Calculated properties

When 1T-PtSe$_2$ [P$\bar{3}$m1] is calculated with PBE+D3(BJ), the near-Fermi-level density of states (DOS, window half-width ≈ 0.2 eV) is 0.243 states/eV per atom.
We ran r²SCAN+SOC on the (110) LaAg$_2$ surface [Imma] (t$_{film}$ = 4.0 Å) and found that its near-Fermi-level density of states (DOS, window half-width ≈ 0.2 eV) is 0.700 states/eV per atom.
We ran GGA-PBE on the (11-20) surface of RuMo [R-3m] (5.5 Å film) and found that its near-Fermi-level density of states (DOS, window half-width ≈ 0.2 eV) is 1.334 states/eV per atom.
We ran GGA-PBEsol on the (10$\bar{1}$0) AuCuSb$_2$ surface [P$\bar{3}$m1] (t$_{film}$ = 11.1 Å) and found that its near-Fermi-level density of states (DOS, window half-width ≈ 0.2 eV) is 0.316 states/eV per atom.
When the (010) TiNbSiGe surface [Cm] (t$_{film}$ = 7.2 Å) is calculated with GGA-PBE, the near-Fermi-level density of states (DOS, window half-width ≈ 0.2 eV) is 0.772 states/eV per atom.
When the (010) TiSi surface [Cmmm] (t$_{film}$ = 18.8 Å) is calculated with AM05, the near-Fermi-level density of states (DOS, window half-width ≈ 0.2 eV) is 0.668 states/eV per atom.
When the (10$\bar{1}$1) Cu$_4$Al surface [R$\bar{3}$m] (t$_{film}$ = 9.0 Å) is calculated with GGA-PBEsol, the near-Fermi-level density of states (DOS, window half-width ≈ 0.2 eV) is 0.346 states/eV per atom.
We ran DFT-LDA on the (110) CuIn$_4$ surface [Ccce] (t$_{film}$ = 10.9 Å) and found that its near-Fermi-level density of states (DOS, window half-width ≈ 0.2 eV) is 0.384 states/eV per atom.